1. surface reaction SiH2F2_ads → SiHF2_ads + H_ads on single-crystal Rh(100): harmonic transition-state theory on r2SCAN+rVV10//rev-vdW-DF2 (remark: the same calculation in rev-vdW-DF2 missed its lab check on barriers; it probably has a faster way to split; no saddle was found on the path; a reactant or product has no intact minimum) base-10 logarithm of the per-site reverse rate constant in s⁻¹ at 300 °C and unit coverages -1.5
2. I* + H2O* → OH* + HI* on Al-terminated Ni2Al3(10-11): harmonic transition-state theory on r2SCAN+rVV10//rev-vdW-DF2 (remark: the same calculation in rev-vdW-DF2 missed its lab check on barriers) base-10 logarithm of the per-site reverse rate constant in s⁻¹ at 300 °C and unit coverages 12.1
3. bimolecular surface reaction of RuCl2(CO)3 and AlH3 adsorbates to RuCl(CO)3 and AlH3Cl adsorbates on the (0001) face of ruthenium: harmonic transition-state theory on rev-vdW-DF2 (remark: this method missed its lab check on barriers; a ligand is bound by another atom than usual; the saddle has no imaginary mode on a rigid slab; the saddle is mainly another motion than the bond's breaking) base-10 logarithm of the per-site reverse rate constant in s⁻¹ at 300 °C and unit coverages -0.1
4. elementary step SiH3N(CH3)2* → N(CH3)2* + SiH3* over (Ni,Si)-terminated NiSi(010) indexed with b < a < c: harmonic transition-state theory on RPBE//rev-vdW-DF2 (remark: a pose with a barely broken bond is lower) base-10 logarithm of the per-site reverse rate constant in s⁻¹ at 300 °C and unit coverages 9.2
5. SiI3OCH(CH3)2* → SiI2OCH(CH3)2* + I* on the Si/Ti-terminated C54-TiSi2(131) surface (lattice parameters a < b < c): harmonic transition-state theory on rev-vdW-DF2 (remark: this method missed its lab check on barriers; it probably has a faster way to split) base-10 logarithm of the per-site reverse rate constant in s⁻¹ at 300 °C and unit coverages 1.5, log10 of the reactive sticking probability at 300 °C 0.0
6. HCl* decomposition into Cl* + H* on aluminum/iridium-terminated IrAl(110) with 7.8 Cl per nm² already adsorbed, supercell area of 1.02 nm²: harmonic transition-state theory on RPBE//rev-vdW-DF2 (remark: the layer rearranges into a higher form than its reference, and a lower one may exist; the barrier may be too high, as the path starts above the reactants' lowest state) base-10 logarithm of the per-site reverse rate constant in s⁻¹ at 300 °C and unit coverages 7.5
7. the reaction Si3H8* → SiH3SiHSiH3* + H* on Ru/Si-terminated CsCl-type RuSi(110) precovered with 7.2 Cl per nm², 0.97 nm² cell: harmonic transition-state theory on optB88-vdW//rev-vdW-DF2 (remark: the same calculation in rev-vdW-DF2 missed its lab check on clean surfaces' barriers; the surface itself rearranges; the layer rearranges into a higher form than its reference, and a lower one may exist; an adsorbate has partly split; an adsorbed state may be short-lived; the barrier may be too high, as the path starts above the reactants' lowest state) base-10 logarithm of the per-site reverse rate constant in s⁻¹ at 300 °C and unit coverages 6.8
8. the reaction Al(CH3)3* → Al(CH3)2* + CH3* on Al/Ni-terminated NiAl(110) precovered with 2.4 acac per nm², 1.64 nm² cell, acac: acetylacetonate: harmonic transition-state theory on r2SCAN+rVV10//rev-vdW-DF2 (remark: the same calculation in rev-vdW-DF2 missed its lab check on clean surfaces' barriers) base-10 logarithm of the per-site reverse rate constant in s⁻¹ at 300 °C and unit coverages 4.8